PBEsol gives Si: silicon with 1 C and 4 O added, structure 4957ea an energy change from the start of -0.61 eV.